Calculated properties

formula  system  theory  remark  result
otherwise H-terminated Si(001)-(2×1) with nonrebonded SB steps  reaction CH3* + H* → CH4(g) (recombinative desorption) at two neighbouring atoms of a step's edge (Si-CH3 and Si-H), 4.73 nm² simulation cell  transition-state theory on HSE06-D3(BJ)//r²SCAN+rVV10 with a ωB97M-V cluster correction  r2SCAN+rVV10 missed its lab check on barriers; a spin crossing wasn't calculated; a state with two lone dangling bonds may have a lower, spin-polarized form  log10 of the rate constant in s⁻¹ at 400 °C -10.7; log10 of the rate constant in s⁻¹ at 600 °C -5.3; log10 of the rate constant in s⁻¹ at 800 °C -1.8; log10 of the rate constant in s⁻¹ at 1000 °C 0.5
otherwise bare GaN (10-10) face strained +3.0% parallel to the surface  reaction CH3* + H* → CH4(g) (recombinative desorption) at two bonded surface atoms (Ga-CH3 and N-H), 1.40 nm² simulation cell  transition-state theory on r²SCAN+rVV10  this method missed its lab check on barriers  log10 of the rate constant in s⁻¹ at 700 °C 1.8; log10 of the rate constant in s⁻¹ at 900 °C 3.8; log10 of the rate constant in s⁻¹ at 1100 °C 5.2
otherwise clean Si(001)-2×1, with its top two layers of Ge  reaction H* + H* → H2(g) (recombinative desorption) at the two atoms of one dimer (Ge-H and Ge-H), 2.36 nm² simulation cell  transition-state theory on r²SCAN+rVV10  this method missed its lab check on barriers; a higher saddle may lie on the way; other bonds change too; the surface rearranged as it relaxed  log10 of the rate constant in s⁻¹ at 400 °C -0.7; log10 of the rate constant in s⁻¹ at 600 °C 2.6; log10 of the rate constant in s⁻¹ at 800 °C 4.7; log10 of the rate constant in s⁻¹ at 1000 °C 6.1
β-Si3N4(0001) with 6.0 NH2 and 6.0 NH per nm²  etch step (*N)2(*NH)SnF + HF(g) + H2O(g) → (*N)2SnF2···*NH2 + H2O(g) (HF adding across the Sn-N back bond (to *NH), with H2O as the proton's relay; Sn in place of the reacting Si atom), 1.50 nm² cell  transition-state theory on RPBE//r²SCAN+rVV10  r2SCAN+rVV10 missed its lab check on barriers; a lower path may exist  log10(k/s⁻¹) for barrier crossing from the adsorbed state at 25 °C -14.0; log10(k/s⁻¹) for barrier crossing from the adsorbed state at 250 °C -3.0; log10(k/s⁻¹) for barrier crossing from the adsorbed state at 600 °C 2.8
α-cristobalite SiO2(101) with 4.9 single silanols per nm²  reaction O-Mo(NtBu)2(NMe2)* → O-Mo(NtBu)(NMe2)(NH)* + Me2C=CH2 (alkene elimination; following O-H* + Mo(NtBu)2(NMe2)2 → O-Mo(NtBu)2(NMe2)* + HNMe2; the grafted Mo is bonded to one O of the surface), 1.63 nm² cell  transition-state theory on rev-vdW-DF2//r²SCAN+rVV10  not checked against measurements; a lower path may exist  log10(k/s⁻¹) from an intermediate at 100 °C -12.5; log10(k/s⁻¹) from an intermediate at 200 °C -6.9; log10(k/s⁻¹) from an intermediate at 300 °C -3.3; log10(k/s⁻¹) from an intermediate at 400 °C -0.7
otherwise clean Si0.25Ge0.75(001)(2×1)  reaction H* + H* → H2(g) (recombinative desorption) at neighbouring atoms of two dimers in one row (Si-H and Si-H), 2.51 nm² simulation cell  transition-state theory on HSE06-D3(BJ)//r²SCAN+rVV10  r2SCAN+rVV10 missed its lab check on barriers; one random arrangement of the alloy  log10 of the rate constant in s⁻¹ at 300 °C -3.8; log10 of the rate constant in s⁻¹ at 400 °C -1.3; log10 of the rate constant in s⁻¹ at 500 °C 0.6
otherwise bare Si(001)-(2×1) with one C atom immediately beneath the site  reaction Cl* + H* → HCl(g) (recombinative desorption) at neighbouring atoms of two dimers in one row (Si-Cl and Si-H), 2.36 nm² simulation cell  transition-state theory on HSE06-D3(BJ)//r²SCAN+rVV10  r2SCAN+rVV10 missed its lab check on barriers; a bare dimer is flat rather than buckled in some state; a state with two lone dangling bonds may have a lower, spin-polarized form; the products lie above the transition state  log10 of the rate constant in s⁻¹ at 400 °C -6.8; log10 of the rate constant in s⁻¹ at 600 °C -2.2; log10 of the rate constant in s⁻¹ at 800 °C 0.8; log10 of the rate constant in s⁻¹ at 1000 °C 2.8
bare monoclinic HfO2(-111)  reaction HfCl3* → HfCl2* + Cl* (further dissociation; following HfCl4 → HfCl3* + Cl*; the grafted Hf is bonded to two O of the surface), 1.31 nm² cell  transition-state theory on RPBE//r²SCAN+rVV10  not checked against measurements  log10(k/s⁻¹) from the start of the reaction path at 100 °C 3.8; log10(k/s⁻¹) from the start of the reaction path at 200 °C 5.6; log10(k/s⁻¹) from the start of the reaction path at 300 °C 6.7; log10(k/s⁻¹) from the start of the reaction path at 400 °C 7.5
F-covered Ge(111) with one adatom bound to each topmost Ge  etch step (*Ge)3GeF + HF(g) → (*Ge)2GeF2 + *GeH (HF breaking the Ge-Ge back bond), lateral cell size: 1.25 nm²  transition-state theory on HSE06-D3(BJ)//r²SCAN+rVV10 with a ωB97M-V cluster correction  r2SCAN+rVV10 missed its lab check on barriers  log10(k/s⁻¹) for barrier crossing from the adsorbed state at 25 °C -20.8; log10(k/s⁻¹) for barrier crossing from the adsorbed state at 250 °C -6.5
clean silicon (001) 2×1 surface under an equibiaxial in-plane strain of +1.5%  reaction Al (second layer) + Si (top layer) → Al (top layer) + Si (second layer) (direct exchange between the top two layers; the two bonded atoms swap places directly, with no adatom or vacancy to help), 2.44 nm² simulation cell  transition-state theory on RPBE//r²SCAN+rVV10  not checked against measurements; a bare dimer is flat rather than buckled in some state; on this stretched face a flat dimer may be lower  log10 of the rate constant in s⁻¹ at 400 °C 3.4; log10 of the rate constant in s⁻¹ at 600 °C 5.8; log10 of the rate constant in s⁻¹ at 800 °C 7.3; log10 of the rate constant in s⁻¹ at 1000 °C 8.3
clean Si0.75Ge0.25(001)-(2×1) surface of a layer commensurate with the silicon lattice (−1.0% in-plane strain)  reaction Si2H6(g) → Si2H5* + H* (dissociative adsorption) at the two atoms of one dimer (bare Ge and bare Ge), 2.36 nm² simulation cell  transition-state theory on r²SCAN+rVV10  this method missed its lab check on barriers; one random arrangement of the alloy  log10(k/s⁻¹) from the adsorbed state at 800 °C 9.6; log10(k/s⁻¹) from the adsorbed state at 1000 °C 10.0
clean Si(001)-2×1, with one Ga atom in the nearest like top site that isn't bonded to the site  reaction Si2H6(g) → Si2H5* + H* (dissociative adsorption) at the two atoms of one dimer (bare Si and bare Si), 2.36 nm² cell  transition-state theory on HSE06-D3(BJ)//r²SCAN+rVV10  r2SCAN+rVV10 missed its lab check on barriers  log10(k/s⁻¹) from the adsorbed state at 1000 °C 10.7
otherwise clean AlN(11-20)  reaction OH* → O* + H* (decomposition of an adsorbed fragment; the group's H moves to a surface N atom that is three or more bonds from its site, and its O atom bonds to a surface Al atom that is two bonds from its site) at two bonded surface atoms (Al-OH and N-H), computational cell spanning 1.07 nm^2  transition-state theory on rev-vdW-DF2//r²SCAN+rVV10  r2SCAN+rVV10 missed its lab check on barriers  log₁₀(k/s⁻¹) for barrier crossing at 1100 °C 7.9; log₁₀(k/s⁻¹) for barrier crossing at 1350 °C 8.6; log₁₀(k/s⁻¹) for barrier crossing at 1600 °C 9.1
Pt(111) with 3.7 Br per nm² on its terrace  etch step *PtBr + *Br → PtBr2(g) (the Pt is an adatom, and takes Br from the terrace), 1.07 nm² cell  transition-state theory on r²SCAN+rVV10  not checked against measurements; its electronic state is in doubt; other bonds change too; the products lie above the transition state; the saddle may be that of another motion  log10 of the rate constant for crossing the barrier (in s⁻¹) at 25 °C 10.6; log10 of the rate constant for crossing the barrier (in s⁻¹) at 250 °C 11.4; log10 of the rate constant for crossing the barrier (in s⁻¹) at 600 °C 11.8
H-terminated Al0.25Ga0.75N(000-1)  reaction Mg(C5H5)2(g) + H* → MgC5H5* + C5H6(g) (exchange with a surface group; the molecule's C atom bonds to the surface group's H atom, and the rest of the molecule stays on the surface) at a surface N atom, fractional H surface coverage 0.75, slab supercell with 1.04 nm² surface area per side  transition-state theory on ωB97M-V//r²SCAN+rVV10  not checked against measurements; crowded by its periodic images; one random arrangement of the alloy  log10(k/s⁻¹) from an intermediate at 700 °C 4.6; log10(k/s⁻¹) from an intermediate at 900 °C 6.0; log10(k/s⁻¹) from an intermediate at 1100 °C 6.9
Nb(110) with 4.9 Cl per nm² on its terrace  etch step *NbO + *Cl → NbOCl(g) (the Nb is an adatom, and takes Cl from the terrace), 1.23 nm² cell  transition-state theory on RPBE//r²SCAN+rVV10  not checked against measurements; its electronic state is in doubt; the products lie above the transition state; the saddle may be that of another motion  log10 of the rate constant for crossing the barrier (in s⁻¹) at 25 °C 7.5; log10 of the rate constant for crossing the barrier (in s⁻¹) at 250 °C 9.8; log10 of the rate constant for crossing the barrier (in s⁻¹) at 600 °C 11.0